Computed values

- SnSSe in P3m1, +0.8% biaxial strain in the (0001) plane: PBE+D3(BJ) CBM effective mass 0.31 m_e
- HgSO4 in Pmn21, orthorhombic: DFT (PBE) CBM effective mass 0.37 m_e
- TiO2-II in Pbcn: GLLB-SC CBM effective mass 2.11 m_e [lab value: TiO2 (anatase, I41/amd): electron mass 1 m_e (single crystal)]
- K4AsF in R-3m: PBE+D3(BJ) CBM effective mass 0.18 m_e
- ordered Hf0.5Zr0.25Ti0.25S2 in P-42m, tetragonal: DFT (LDA) (remark: doubtful) CBM effective mass 0.22 m_e
- Ca2Mg4PBi3 in P3m1, trigonal: DFT (r2SCAN) CBM effective mass 0.47 m_e
- GaAl2SbAs2 in I-4m2, tetragonal, under 6 GPa pressure: DFT (PBE) CBM effective mass 0.35 m_e
- CsPbBr3 in Amm2, orthorhombic, +2.4% [010] uniaxial strain, lateral dimensions fixed: DFT (LDA) CBM effective mass 0.21 m_e